First-principles data

formula & case & method & remark & mean bond length of OH bound to 3 cations (at the face with the higher vacuum level) [Å] & mean Bader charge of OH bound to 3 cations (at the face with the higher vacuum level) [e] & mean bond length of H2O bound to 1 cation (at the face with the higher vacuum level) [Å] & mean Bader charge of H2O bound to 1 cation (at the face with the higher vacuum level) [e] \\
\hline
freestanding (112)-oriented tetragonal Hf$_{0.5}$Zr$_{0.5}$O$_{2}$ (P42/nmc) thin film with a thickness of 8 cation layers & indexed on a 3.6 × 3.6 × 5.2 Å cell, Hf and Zr in alternate planes, with 3 HCl taken up on each face per 37 Å² cell & r2SCAN+rVV10 & not checked against measurements; it may have no barrier to the lower form; sensitive to the arrangement of H; only metastable & 2.27 & -0.70 & 2.15 & 0.01 \\